Simulation summary

With PET-OMat-S (machine-learned potential), we obtain for the (10-10) AlIn2PAs2 surface (space group P-3m1) (6.7 Å film) a surface energy of 0.24 J/m².
With hybrid DFT (HSE06), we obtain for the (110) surface of LaSc5Rh4 (space group P4/mmm) (9.1 Å film) (remark: doubtful: it includes the strain energy of another functional's geometry) a surface energy of 1.43 J/m².
With DFT-PBEsol, we obtain for the (1 1 0) intermetallic Sr3CaZn2 surface (space group P4mm) (8.1 Å film) a surface energy of 0.52 J/m².
Calculations on the (1 0 0) facet of Pd3S (palladium sulfide) (space group Cmcm) (7.3 Å film) with PET-OMAD-S (machine-learned potential) yield a surface energy of 1.46 J/m².
With HISS, we obtain for the (11-20) Cd3Mg2S4Te surface (space group R3m) (8.3 Å film) (remark: doubtful: it includes the strain energy of another functional's geometry) a surface energy of 0.41 J/m².
Calculations on the (1 0 0) intermetallic BaMgAg surface (space group P4/nmm) (9.4 Å film) with DFT-PBEsol yield a surface energy of 0.56 J/m².
Calculations on the (101) surface of ZrPd2Zn2 (space group P4/mbm) (10.6 Å film) with DFT (r2SCAN) (remark: doubtful: the cell, or its vacuum, may be too small for this result) yield a surface energy of 1.55 J/m².
With DFT (r2SCAN), we obtain for the (1 0 1) facet of LaNi4Ge2 (lanthanum nickel germanide) (space group I4/mcm) (5.2 Å film) a surface energy of 1.29 J/m².
Calculations on the (10-10) facet of MgSc2N (magnesium scandium nitride) (space group P63/mmc) (5.5 Å film) with DFT-PBEsol yield a surface energy of 1.41 J/m².
Calculations on the (10-10) intermetallic Ti2Pt3Cu3 surface (space group R32) (8.1 Å film) with r2SCAN+rVV10 (remark: doubtful: it includes the strain energy of another functional's geometry) yield a surface energy of 2.30 J/m².
Calculations on the (1 0 0) facet of CdSnZn2Te4 (cadmium tin zinc telluride) (space group I-4) (9.8 Å film) with DFT-PBEsol yield a surface energy of 0.31 J/m².
Calculations on the (0001) intermetallic Mn3Co surface (space group P63/mmc) (7.8 Å film) with PET-OMat-S (machine-learned potential) yield a surface energy of 2.65 J/m².